[G₀W₀@r²SCAN + r²SCAN relaxation energies] ordered Hf0.5Zr0.5O2 in P2_1, No. 4, point defect Ti_i, alloy with ordered site occupancies (remark: a lower state may be missing; less sure for a partly filled d or f shell; a charge may not be stable; the host's gap may be too narrow; not converged with the cell's size; not checked against measurements): trap level E_t − E_v (+/0) = 4.43 eV
[r²SCAN] regular Si-O bond near the interface of SiO2 on the polar faces of GaN, 1.3 Å into the amorphous SiO2 from interface 1, the Ga face, (0001), of GaN against SiO2, total charge 0, reaction: among the atoms of Si-O + H2, a step that breaks Ga-O and H-H and forms Ga-H and O-H (remark: one path at one site in one model; a more direct path may be much lower; only H's modes are counted; not checked against measurements): vibrational zero-point term in the forward activation barrier for ¹H = 0.038 eV, zero-point correction to the forward migration or reaction barrier for ²H = 0.027 eV, zero-point contribution to the barrier of the back reaction with hydrogen = -0.122 eV, ΔE_ZPE,rev (D) = -0.086 eV, ZPE correction to ΔE_rxn with ordinary hydrogen (protium) = 0.159 eV, ZPE correction to ΔE_rxn with D in place of H = 0.113 eV
[PBEsol ΔSCF on HSE06 geometries] bilayer of a-Al2O3 on top of a-SiO2, O atom (bonded to 3 Al at 1.73 to 1.91 Å; 2.2 Å from the defect's centre; 5.2 Å into the amorphous Al2O3 from the interface) at an O vacancy (charge 0; 4.4 Å into the amorphous Al2O3 from the interface) in a stack (remark: atoms' shifts narrowly missed their lab check; one small model of the interface; includes a wider rearrangement of the stack; atoms move off their sites): O 1s binding energy shift relative to the average inside the defect-free amorphous Al2O3 = -0.70 eV, initial-state component of the O 1s binding-energy shift, referenced to the average peak position inside the pristine a-Al2O3 = -0.44 eV, O 1s CLS, screening part (ref. mean line inside defect-free a-Al2O3) = -0.26 eV
[r²SCAN] O_i defect in amorphous In-Ga-Zn oxide, cation ratio In:Ga:Zn = 3:2:1, charge 0, as a peroxide ion, with O bonded to In at 2.35 Å, In at 2.38 Å, In at 2.44 Å, and O bonded to In at 2.13 Å, In at 2.17 Å, In at 2.43 Å (remark: a learned potential made the glass): d_O–O = 1.492 Å, highest harmonic wavenumber of the defect with the host atoms frozen = 823 cm^-1, average partial charge of that oxygen from Bader analysis = -0.72 e
[ωB97M-V//ωB97X-D3(BJ)] the gas-phase oxidative addition RhCl3 + SiH4 → RhH(SiH3)Cl3: Eckart tunnelling correction κ for the highest-energy TS at 100 °C = 1, Eckart tunnelling correction κ for the highest-energy TS at 200 °C = 1, Eckart tunnelling correction κ for the highest-energy TS at 300 °C = 1, Eckart tunnelling correction κ for the highest-energy TS at 400 °C = 1
[transition-state theory on optB88-vdW//r²SCAN+rVV10] bare Ru(0001), reaction Ru(tmm)(CO)3 → Ru(tmm)(CO)2* + CO* (Ru(tmm)(CO)3 = tricarbonyl(trimethylenemethane)ruthenium) at a full inhibitor layer of acetic acid (bound by AcOH → C2H3O2* + ½ H2; 7.6 per nm²), less one molecule per cell,, 1.57 nm² cell, gas at 10 Pa (remark: not checked against measurements; from a constrained structure, not a true saddle; the inhibitors move aside, over an unknown barrier; with estimated vibrations): log10 of the first-order rate constant for reaction of the adsorbed species, in s⁻¹, at 250 °C = -18.2
[LC-ωPBE-D3(BJ)/SMD//B3LYP-D4] wet-etch step in which aqueous H2O2 breaks the Ti-O bond of the TiO2 cluster model Ti(OH)3-OTi(OH)3 while keeping its own O-O bond, pathway with the entering group first bound to the metal, at 1 M etchant with 3 more explicit waters (remark: this method missed its lab check; includes the metal's uptake of water; the metal may hold too few waters; forms with a further bridge, which can be much lower, were left out): Gibbs energy ΔG at 25 °C of the third intermediate referenced to the separated reactants (uncleaved bond, new ligand other than water at the metal centre) = -23.7 kJ/mol, free energy of the H-transfer transition state TS4 relative to the isolated reactants at 25 °C = 15.9 kJ/mol, Gibbs energy of the fourth intermediate relative to the separated reactants (with the bond whole and a new group other than water on the metal, 25 °C) = -15.0 kJ/mol, Gibbs energy change from the separated reactants to the fifth transition state (Ti–O bond rupture) at 25 °C = 21.6 kJ/mol, ΔG(separated reactants → product complex) at 25 °C = -1.6 kJ/mol
[r²SCAN+rVV10] rutile TiO2 supercell (8 formula units) containing 1 oxygen vacancy and 1 Pb substituting for Ti, lowest-energy configuration found, relaxed to zero stress, space group Cm (remark: not checked against measurements; the rutile cell is partly reconstructed): calculated VBM–CBM gap = 2.6 eV
[PBEsol on HSE06 geometries] 4H-carborundum, C_i–O_i pair, 4H polytype, charge +1, spin 1/2, about Cs symmetry, nucleus: C with 4 Si at 1.79 to 1.91 Å, 2.85 Å from the atom with the most spin, mean of 2 alike: carbon-13 contact hyperfine coupling = 25.0 MHz, ¹³C anisotropic hyperfine parameter b (A∥ = a + 2b) = 3.13 MHz, net unpaired spin inside the atomic Voronoi polyhedron = 0.031 electrons
[B3LYP-D4/C-PCM] the first transition state in the aqueous cleavage of the Si-N bond of Si(OH)-NH at a corner of the cage Si4(NH)6, whose other corners bear H (a cluster model of silicon nitride) by H3PO4, 3 further explicit waters, etchant at 1 mol/L, associative path; at this point: Si-O forms: d(Si–N) for the bond to the leaving group = 1.897 Å, magnitude of the imaginary frequency ν‡ = 90 cm^-1, r(Si–O, forming) = 2.498 Å, bond angle between the attacking and departing groups = 178 deg
[RPBE//rev-vdW-DF2] CH2CCH2(a) → CH2CCH(a) + H(a) on the Mo(321) facet: activation energy (E_a) relative to the adsorbed reactant state = 0.41 eV, transition-state energy relative to the gas-phase reactant = -1.45 eV
[r²SCAN (VASP)] gallium monoarsenide in F-43m, No. 216, Zr on Ga's site at the coherent twin boundary on (111), rotational twin, charge state +1 (remark: not checked against measurements; uncertain by about 0.005 eV from the potential step across the fault): dopant segregation energy at the site closest to the fault plane, taken from the side of the polar fault with the lower dopant energy, negative values meaning segregation is favored = -0.090 eV
[r²SCAN+rVV10] free-standing HfO2 slab (parent phase: polar orthorhombic Pca21, orientation: (110), cation layers: 8), bare slab, in-plane cell relaxed, areas taken before relaxation, polar axis [001] (remark: this method missed its lab check): deviation of the cation interplanar spacing d_1,2 from its bulk value (planes indexed from the surface, averaged over the two film surfaces) = -18.2 %, deviation of the cation interplanar spacing d_2,3 from its bulk value (planes indexed from the surface, averaged over the two film surfaces) = 8.0 %, deviation of the cation interplanar spacing d_3,4 from its bulk value (planes indexed from the surface, averaged over the two film surfaces) = -6.0 %, deviation of the cation interplanar spacing d_4,5 from its bulk value (planes indexed from the surface, averaged over the two film surfaces) = 3.3 %
[r²SCAN] amorphous In-Ga-Zn-O (In:Ga:Zn = 3:1:1), O atom (bonded to 4 In; 3.76 Å from the defect) at an O vacancy holding one H (charge -1; as H on metal; the missing O was bonded to 3 In; nearest metals In at 1.8 Å, In at 2.0 Å, In at 2.5 Å, Zn at 2.6 Å and In at 3.6 Å) (remark: such values missed their lab check; a learned potential made the glass; metals trap two of the electrons, and in HSE06 such forms are almost never as stable as charge +1; the sign means little, as η is near 1): ¹⁷O QCC (C_Q) = -2.97 MHz, η_Q = 0.95
[LDA] tetragonal (P42/nmc) HfO2:Mg with Mg at a cation-site fraction of 3.12% and compensating V_O at an O-site fraction of 1.56%, epitaxial constraint: polar phase (001), biaxial strain 0%, orientation of lowest energy for this phase, 1 SQS, Hf31MgO63 (remark: not checked against measurements; the tetragonal cell is distorted, and is tetragonal only on average): shortest axis of the pseudocubic unit cell = 4.975 Å, length of the middle pseudocubic axis = 5.019 Å, longest edge of the pseudocubic cell = 5.174 Å
[PBEsol] tetragonal (P42/nmc) ZrO2 with Er on 18.8% of the cation sites and compensating vacancies on 4.69% of the O sites, stress-free, one quasi-random Zr26Er6O61 cell (remark: not checked against measurements; nearer to cubic than to tetragonal): shortest axis of the pseudocubic unit cell = 5.121 Å, length of the middle pseudocubic axis = 5.124 Å, longest edge of the pseudocubic cell = 5.127 Å